Calculated properties

According to r2SCAN meta-GGA, NaAg₃SiSe₄ in No. 215 has a lowest optical-branch frequency at the BZ center (negative for an imaginary mode) of -35.74 cm-1 and a linear birefringence (e-ray index minus o-ray index) of 0.000.

At the r2SCAN meta-GGA level, Ir₃InAl₂ intermetallic in No. 123 (in the Ni₃InAl₂ lattice) shows a ρ × λ parallel to the c axis of 22.97 10⁻¹⁶ Ω m².

At the r2SCAN+D3(BJ) level, BiPTe2S in P2/m shows an average volume per atom of 28.2 Å3/atom.

At the r2SCAN+D3(BJ) level, Ti₅Sn intermetallic in No. 65 shows an average volume per atom of 17.4 Å3/atom.

According to M11, thortveitite-type Sc₂Ge₂O₇ in No. 12 has a calculated Eg^dir of 11.99 eV.

According to MACE-MPA-0 (machine-learned potential), rubidium calcium iridium hydride (RbCaIrH₆) in No. 216 has a B0 of 41 GPa.

At the HSE06 hybrid DFT level, Cd₂La₃In intermetallic in No. 123 shows a calculated bandgap energy of 0.00 eV.

According to DFT-LDA, WC-type ZrS in P-6m2 (remark: without LO-TO splitting) has an ω_max(Γ) of 341 cm-1.

According to HSE06 hybrid DFT, Cd₅S₃Se₂ in No. 119 (+1% uniaxial strain parallel to [001]) has a lowest optical-branch frequency at the BZ center (negative for an imaginary mode) of 38.67 cm-1.

At the HLE16 level, ScInSb₂Se₆ in No. 6 (remark: doubtful) shows a one-third of the trace of the high-frequency dielectric tensor of 9.739 and a n∞ (orientational average) of 3.121.

At the SevenNet-0 (machine-learned potential) level, vanadium molybdenum germanide (VMoGe₄) in No. 65 shows a polycrystalline shear modulus in the Voigt-Reuss-Hill approximation of 45.76 GPa, a polycrystalline Young's modulus (Hill) of 124.4 GPa, a polycrystalline Poisson's ratio ν (Hill average) of 0.359, a longitudinal wave velocity of the polycrystalline aggregate of 5.114 km s⁻¹, a transverse elastic wave velocity in the polycrystal of 2.399 km s⁻¹ and a Debye temperature from elastic constants of 324.4 K.

At the vdW-DF3-opt2 level, TiRh₅ intermetallic in No. 65 (under 15 GPa) shows an average volume per atom of 13.2 Å3/atom.